First-principles data

[r2SCAN] Ti8Co7Ir in I4/mmm, tetragonal, at 8 GPa: lattice constant a = 8.380 Å, lattice constant c = 5.928 Å, density = 7.879 g/cm³, mean distance to the nearest neighbour = 2.543 Å, shortest distance from Ti to its first shell of neighbours = 2.531 Å, longest distance from Ti to its first shell of neighbours = 3.012 Å
[MN15-L] Hf2TiS5Se in P3m1, trigonal, on the lattice of Hf2SnS5Se: onset of strong absorption (10 per μm) = 2.054 eV, reflectance at 589 nm = 32.80 %, refractive index at 589 nm = 3.596, extinction coefficient at 589 nm = 0.528, refractive index at 193 nm = 2.151, extinction coefficient at 193 nm = 1.510
[PET-OMat-S+D3(BJ) (machine-learned potential)] Mg2Al2Se5 in P-3m1, trigonal: volume = 23.0 Å³/atom
[r²SCAN+D4] Li6UO6 in R-3m, rhombohedral, +3% biaxial strain in the (0001) plane, other dimensions held: energy relative to the unstrained cell = 12.87 meV/atom, mean in-plane stress, positive in tension = 5.716 GPa
[PET-OMat-S (machine-learned potential)] PtPd2Cu9 in P4/mmm, tetragonal: elastic constant C44 = 86.20 GPa, Poisson's ratio (Hill average) = 0.340, longitudinal speed of sound in a polycrystal = 4.729 km/s, transverse speed of sound in a polycrystal = 2.331 km/s, elastic Debye temperature = 333.1 K
[PET-OMat-S (machine-learned potential)] Pb2Sn2S3Te in Pmm2, orthorhombic (remark: without LO-TO splitting): highest zone-center phonon = 210 cm-1
[r2SCAN] MnCr4Ir4 in Imm2, orthorhombic (remark: not the ground state; doubtful): formation energy = -0.06 eV/atom
[PBEsol] YAlC in Cmcm: calculated band gap = 0.00 eV